DFT results

| Compound | Space group | System | Theory | Remark | Result |
|---|---|---|---|---|---|
| a free-standing (100) film of 2 cation layers cut from polar orthorhombic (Pca21) Hf0.5Zr0.5O2 | - | polar axis c, Hf and Zr in alternate planes, with 2 × (O replaced by 2 F) on each face per 26 Å² cell | r2SCAN+rVV10 | not checked against measurements | mean bond length of F bound to 1 cation (at the polarization's negative face) 1.89 Å; mean Bader charge of F bound to 1 cation (at the polarization's negative face) -0.66 e; ⟨M–F⟩ bond length of 2-coordinated F at the negative polar (P⁻) termination 2.10 angstrom; mean Bader charge q_B of fluorine with 2 cation neighbours at the negatively polarised face -0.73 e; ⟨M–O⟩ bond length of 3-coordinated O at the negative polar (P⁻) termination 2.11 angstrom; mean Bader charge q_B of oxygen with 3 cation neighbours at the negatively polarised face -1.32 e |
| gaseous [LaMe3]2 | - | - | PBE0-D3(BJ) | - | electric dipole moment 0.01 D; HOMO level -5.75 eV; theoretical H-L gap 4.81 eV; ZPE correction to the electronic energy 527.9 kJ mol⁻¹; standard molar entropy S°_m(298 K) 623 J/(mol K); harmonic wavenumber of the strongest infrared band 370 cm^-1 |
| the aqueous cleavage of the Si-Si bond of SiH(SiH3)(OH)-SiH3 (a cluster model of silicon) by HF | - | 3 further explicit waters, etchant at 1 mol/L, associative path | DLPNO-CCSD(T)/CBS//B3LYP-D4 plus ωB97M-V/SMD solvation | this method missed its lab check; the change with temperature is unreliable | log10 k (Eyring, per bond, k in s⁻¹, 80 °C, 1 M etchant) -2.9 |
| SiFI_ads → SiI_ads + F_ads on silicon-terminated CoSi2(111) | - | - | RPBE//rev-vdW-DF2 | not checked against measurements | Δ_rE for separately adsorbed species -0.04 eV |
| isolated neutral O–Ni diatomic system | - | lowest electronic state found, head-on collision, by centre-of-mass energy | scalar-relativistic MP2 | not checked against measurements | minimum interatomic separation R_min in a collision at 1000 eV 0.3828 angstrom; minimum interatomic separation R_min in a collision at 3000 eV 0.2392 angstrom |
| amorphous SiO2 film surface with an areal OH density of 4.1/nm² | - | reaction [C2H3O2]* + Mo(cht)(CO)3 → [C2H3O2]Mo(cht)(CO)2* + CO (Mo(cht)(CO)3 = tricarbonyl(cycloheptatriene)molybdenum) at a full inhibitor layer of acetic acid (bound by AcOH + OH* → C2H3O2* + H2O; 3.4 per nm²), 1.45 nm² cell | ωB97M-V//r2SCAN+rVV10 | not checked against measurements; an unconfirmed saddle; one patch of a glass that a learned potential made; the slab has a lower form | TS energy relative to separated reactants 0.74 eV; activation barrier from the adsorbed state 1.55 eV |
| acetic acid adsorbed on bare cubic TaN(100), distorted | - | coverage 0.65 per nm², intact | r2SCAN+rVV10 | the thin slab distorts; the surface is metastable, as it has a lower form; at best metastable, as a reacted form is lower in r2SCAN+rVV10 | min. d(O–Ta), adsorbate O to surface Ta 2.08 angstrom; min. d(C–N), adsorbate C to surface N 1.47 angstrom; largest Δr(C–O) upon adsorption 0.201 angstrom; largest Δr(C–H) upon adsorption 0.006 angstrom; largest change in C-C bond length on adsorption 0.005 angstrom |
| bare monoclinic-phase ZrO2 (-111) substrate | - | N atom (bonded to 2 C and Hf, and to Zr of the surface; one of 2 alike) of intact adsorbed Hf(NMe2)4, coverage 0.75 per nm² | PBEsol ΔSCF on r2SCAN+rVV10 geometries | not checked against measurements | core-level shift (CLS) of N 1s referenced to the N atom with 2 C and one Hf as nearest neighbors in an isolated Hf(NMe2)4 molecule -0.29 eV |
| PS⁻ + S dissociation channel of electron attachment to an isolated PS2 molecule | - | - | B2GP-PLYP-D3(BJ)//ωB97X-D3(BJ) | not checked against measurements | 0 K thermochemical limit for the reaction 1.64 eV |
| fifth intermediate in the aqueous cleavage of the Si-N bond of Si(NH2)2F-NHSiH3 (a cluster model of silicon nitride) by F⁻ | - | 6 further explicit waters, etchant at 1 mol/L, associative path; at this point: adduct | ωB97M-V/SMD//B3LYP-D4 | - | Wiberg bond order (WBO) of the silicon–nitrogen bond to the leaving group 0.60; IAO-derived charge of the silicon center 1.83 e; partial charge on the leaving nitrogen from intrinsic atomic orbital analysis -1.16 e; Wiberg bond order of the new Si–O bond 0.62 |
| monoclinic (P21/c) ZrO2 with Y on 6.25% of the cation sites and Ta on 6.25% of the cation sites | - | clamped to the polar phase's (001) plane at -2% biaxial strain, in its own lowest orientation, one quasi-random Zr28Y2Ta2O64 cell | HSE06 on r2SCAN+rVV10 geometries | not checked against measurements | ΔE_HOMO relative to the polar Pca2_1 film, aligned at the anions -0.11 eV; conduction band minimum relative to that of the polar Pca21 film (aligned at the anions) -0.19 eV |
| gas-phase reaction CFCl3 → CCl3 + F | - | - | a collision-limit estimate on PBE0-D3(BJ) | not checked against measurements | upper bound on log10(k∞/s⁻¹) at 200 °C -28.5; upper bound on log10(k∞/s⁻¹) at 300 °C -20.5; upper bound on log10(k∞/s⁻¹) at 400 °C -14.8 |
| dissociation step *CHOH → *CH + *OH on the (10-15) facet of Ru | - | - | harmonic transition-state theory on rev-vdW-DF2 | this method missed its lab check on barriers | log10 of the forward rate constant in s⁻¹ at 200 °C 7.7; log10 of the forward rate constant in s⁻¹ at 300 °C 8.5; log10 of the forward rate constant in s⁻¹ at 400 °C 9.1; 300 °C reverse rate constant per site at unit coverages, log10(k/s⁻¹) -4.8 |
| gas-phase dissociative ionization e⁻ + hfac → CF3CCHC(O)CF3⁺ (rearranged) + O + 2 e⁻ | - | parent molecule: the neutral radical of the hexafluoroacetylacetonato ligand | ωB97M-V//ωB97X-D3(BJ) | not checked against measurements | 0 K thermochemical limit for the reaction 13.78 eV |
| beta-Ga2O3 | C2/m | N on O's site next to a vacancy of O, in its lowest form at each charge | HSE06 hybrid DFT | the supercell may bias an open shell's anisotropy; not checked against measurements | dΔE_f/dε for (001) in-plane biaxial strain (positive in tension), q = +2, ε_F = 0 at the VBM -103 meV/%; ∂E_form/∂ε for [100] uniaxial loading with free lateral relaxation, tensile strain positive, charge +2, Fermi energy at the VBM -8 meV/% |
| amorphous oxide with a metal composition of In:Ga:Zn = 1:2:1 | - | In atom (bonded to 6 O at 2.14 to 2.36 Å), defect-free, quenched sample 2 | r2SCAN with semicore states | such values missed their lab check, which had only other elements; a learned potential made the glass | ¹¹⁵In quadrupolar coupling constant C_Q 264 MHz |
| the reaction Rh(acac)(cod)* → Rh(cyclo[CH2CH2CHCHCH2CHCHCH])(acac)* + H* on Rh(111) precovered with 1.3 acac per nm² | - | 1.57 nm² cell, acac: acetylacetonate, cod: 1,5-cyclooctadiene | harmonic transition-state theory on rev-vdW-DF2 | this method missed its lab check on clean surfaces' barriers; any barrier to entering the layer is left out; may be too fast, as any rise to the separated fragments isn't counted | log10 of the reactive sticking probability at 300 °C, assuming no blocking by the layer 0.0 |
| oxygen vacancy in amorphous mixed In–Zn oxide, metal ratio In:Zn = 2:1 | - | 168-atom sample no. 3 | HSE06 + transition-state theory with r2SCAN prefactors | a learned potential made the glass; not checked against measurements; corrected for the glass's own relaxation; a lower path may be missing | log₁₀ D_q (cm² s⁻¹), q = +2, at 100 °C -16.6; log₁₀ D_q (cm² s⁻¹), q = +2, at 200 °C -13.1; log₁₀ D_q (cm² s⁻¹), q = +2, at 300 °C -10.9; log₁₀ D_q (cm² s⁻¹), q = +2, at 400 °C -9.4 |
| In2O3:Ga (Ia-3, 6.25% of In sites, [Ga] = 1.9×10²¹ cm⁻³) | - | periodic array of neutral dopants, site beside 6 O, at the undoped r2SCAN lattice, site symmetry -3, no spin-orbit coupling | TASK on r2SCAN geometries | not checked against measurements; another form is close in energy, and other methods may prefer it | no. of free carriers per dopant (host conduction or valence band) 0.00 |
| the gas-phase dissociative ionization e⁻ + Co(SiH3)(CO)4 → Co(SiH3)(CO)3⁺ + CO + 2 e⁻ | - | - | r2SCAN-D4//ωB97X-D3(BJ) | not checked against measurements; the double hybrid and the other functionals disagree | 0 K thermochemical limit for the reaction 9.73 eV |
| gaseous Ge(CH2tBu)Cl3 | - | name: trichloro(neopentyl)germane | binary-encounter-Bethe (BEB) theory on Hartree-Fock orbitals with an ωB97M-V threshold | not checked against measurements | electron-impact total ionization cross section (TICS) at 100 eV 23.4 Å²; electron-impact total ionization cross section (TICS) at 200 eV 18.4 Å²; electron-impact total ionization cross section (TICS) at 500 eV 10.6 Å²; electron-impact total ionization cross section (TICS) at 1000 eV 6.41 Å² |
| amorphous In-Ga-Zn oxide (In:Ga:Zn = 10:1:1) | - | In atom (bonded to 5 O at 2.06 to 2.18 Å), defect-free, quenched sample 1 | r2SCAN meta-GGA | such values missed their lab check, which had only other elements; a learned potential made the glass | ¹¹⁵In quadrupolar coupling constant C_Q 207 MHz; quadrupolar asymmetry parameter η_Q 0.20 |
| monoclinic (P21/c) ZrO2 with S on 3.12% of the anion sites | - | stress-free, Zr32O62S2 cell | HSE06 hybrid DFT | not checked against measurements | theoretical energy band gap (counting any defect levels) 3.6 eV |
| gas-phase reaction MoCl5 + cyclo[NHSiH2NHSiH2] → Mo(cyclo[NSiH2NHSiH2])Cl4 + HCl | - | second reactant: a molecular model of a silazane ring of two Si; surface modeled: silicon nitride | PBE0-D3(BJ)//ωB97X-D3(BJ) | not checked against measurements; a structure keeps a stray imaginary mode | enthalpy of activation at 298 K (doublet pathway, from separated reactants) -19.5 kJ mol⁻¹ |
| Cu | Fm-3m, cubic | oxygen atoms inserted at random interstitial positions, 12.0 per 100 lattice sites | r2SCAN on PBEsol geometries | - | DOS at E_F 0.27 states/(eV atom) |
| clean TiN (100) facet | - | reaction [C4H3S]* + Ru(tmm)(CO)3 → [C4H3S]Ru(tmm)(CO)2* + CO (Ru(tmm)(CO)3 = tricarbonyl(trimethylenemethane)ruthenium) at a full inhibitor layer of thiophene (bound by thiophene → C4H3S* + ½ H2; 3.9 per nm²), less one molecule per cell,, 1.78 nm² cell | rev-vdW-DF2//r2SCAN+rVV10 | not checked against measurements; an unconfirmed saddle | TS energy relative to separated reactants 1.05 eV; activation barrier from the adsorbed state 2.01 eV |
| substitutional nitrogen impurity (N_O) in amorphous In-Ga-Zn-O of composition In:Ga:Zn = 3:2:1 | - | at an O site originally bonded to Ga at 1.85 Å, Ga at 1.88 Å, In at 2.20 Å, Fermi level at the conduction band minimum, against ½N2 and ½O2 | r2SCAN meta-GGA | a learned potential made the glass; not checked against measurements, and a related check on crystals missed; a single hole may be bound too weakly; one site in one model | E^f (q = 0) 4.47 eV |
| amorphous oxide with a metal composition of In:Ga:Zn = 3:1:2 | - | In atom (neighbours O at 2.14, 2.17, 2.17, 2.21, 2.28 and 2.45 Å; nearest metal Zn at 3.16 Å), defect-free, quenched sample 2 | r2SCAN meta-GGA | not checked against measurements; a learned potential made the glass | In 1s binding energy shift without final-state effects, relative to the In average in the defect-free film 0.20 eV |
| Hf0.5Zr0.5O2:(La,Ta) in the polar Pca2₁ phase, on 3.12% and 3.12% of cation sites respectively | - | stress-free, one quasi-random Hf15Zr15LaTaO64 cell, single domain, axis 1 the long one and 3 along the polarization as counted from fluorite | r2SCAN+rVV10 | not checked against measurements | C11 369 GPa; C22 395 GPa; C33 375 GPa; C23 130 GPa; C13 109 GPa; C12 146 GPa |
| amorphous InGaZnO4 generated with a cooling rate of 3 K/ps | - | O atom (bonded to 2 In and 1 Zn; 2.87 Å from the defect) at an O vacancy holding two H (charge 0; as two H on metals; the missing O was bonded to 3 Ga; nearest metals Ga at 1.6 Å, Ga at 2.1 Å, Ga at 2.8 Å, Ga at 2.9 Å and Zn at 3.3 Å) | r2SCAN meta-GGA | not checked against measurements; a learned potential made the glass; includes a lasting rearrangement of the glass; with the core hole its sign may differ | O 1s binding energy shift without final-state effects, relative to the O average in the defect-free film -0.27 eV; O 1s binding energy shift without final-state effects, relative to the same atom in the absence of the defect -0.40 eV |
| bare Si(100) slab with p(2×2) dimer buckling | - | surface Si atom (bonded to 3 Si, and to C of the adsorbate; 0.4 Å below the adsorbate-free surface's top heavy atom) beside intact adsorbed HCHO, coverage 0.85 per nm² | r2SCAN+rVV10 | - | Si-Si bond length (min) 2.33 angstrom; longest Si–Si bond 2.34 angstrom; interatomic distance of the Si-C bond (substrate to adsorbate) 1.96 angstrom |
| crystalline InGaZnO4 (R3m) at a substitutional Ta doping level of 3.1×10²¹/cm³ (Zn-site fraction 25%) | - | crystal with Ga and Zn in separate layers, periodic array of neutral dopants, at the undoped r2SCAN lattice, site symmetry m, no spin-orbit coupling | HSE06 on r2SCAN geometries | not checked against measurements; another form is close in energy, and other methods may prefer it | Ω_cell × rms electron–dopant matrix element M_kk′ for k and k′ 1.12 Å⁻¹ apart at 2.69 eV from the band edge 48 eV Å³ |